First-principles data

ordered PdSi0.75Ge0.25 (R3); revPBE (remark: doubtful: it includes the strain energy of another functional's geometry); energy of mixing ΔE_mix (reference states: PdSi and PdGe, both in space group P213) 6.913 meV atom⁻¹
ordered PdSi0.25Ge0.75 (R3); revPBE (remark: doubtful: it includes the strain energy of another functional's geometry); energy of mixing ΔE_mix (reference states: PdSi and PdGe, both in space group P213) 5.025 meV atom⁻¹